DFT results

r²SCAN+rVV10 predicts that Hf3Fe2Cu(110) (P4/mmm, tetragonal) (slab thickness = 4.4 Å) has a WF of 3.99 eV.
HSE06 gives ScRhPtIn(100) (I-4m2, tetragonal) (slab thickness = 12.8 Å) a WF of 3.96 eV.
PBEsol gives Mg3MoN3(001) (Cmcm, orthorhombic) (slab thickness = 8.9 Å) a WF of 3.28 eV.
PBEsol predicts that a (10-10) film of Hf2Mn3Fe (about 12 Å thick (on the ordered crystal's own axes), with Ti for the outermost Mn) has a WF of 3.73 eV.